Calculated properties

When a Si dangling bond (backed by three Si) near the interface of HfO2/nitrided SiO2 on Si(001) (at a depth of 1.1 Å in Si, measured from interface 1 between its upper (001) face and SiO₂) is calculated with HISS (remark: one site in one model; the same calculation in HSE06 failed its lab check), the (+1/0) charge transition level above the Si VBM is 0.56 eV and the (0/-1) charge transition level above the Si VBM is 1.05 eV.
We ran DFT-HSE06 on In on Cu's site in Cu2O in Pn-3m and found that its zero-phonon line for electron capture in charge state +1 is 1.47 eV, its lattice relaxation energy for electron capture by the +1 charge state is 0.21 eV, its mean energy of the phonons coupled to electron capture by a center of charge +1 is 47 meV, its classical barrier height E_b for radiationless electron capture at defect charge +1 is 1.84 eV, its PL peak position for radiative electron capture by the +1 charge state is 1.26 eV and its emission bandwidth at 300 K for electron capture by a center of charge +1 is 0.28 eV.